{"formula": "gas-phase reaction TaCl4(NMe2) → TaHCl4 + MeN=CH2", "xc": "CCSD(T)//PBE0-D3(BJ)", "remark": "not checked against measurements; the saddle lies below the separated products", "activation enthalpy at 298 K (one step) [kJ/mol]": 179.5}
{"formula": "the gas-phase ligand exchange SiH2Cl2 + SiH2I2 → SiHCl2I + SiH3I", "xc": "PW6B95-D3(BJ)//ωB97X-D3(BJ)", "remark": "not checked against measurements", "activation enthalpy at 298 K (from separated reactants, singlet path) [kJ/mol]": 157.6}
{"formula": "gas-phase reaction Ti(C5Me5)(OMe)3 + HF → TiF(OMe)3 + C5Me5H", "xc": "r²SCAN-D4//PBE0-D3(BJ)", "remark": "not checked against measurements; the barrier from the reactants' complex may be much higher", "activation enthalpy at 298 K (one step, from separated reactants) [kJ/mol]": 47.3}
{"formula": "the gas-phase silylation WOCl4 + SiH4 → WO(SiH3)Cl3 + HCl", "xc": "CCSD(T)//ωB97X-D3(BJ) (ωB97X-V for some structures)", "remark": "not checked against measurements; its basis overbinds saddles with such heavy atoms, so the barrier is probably too low", "activation enthalpy at 298 K (from separated reactants, singlet path) [kJ/mol]": 129.5}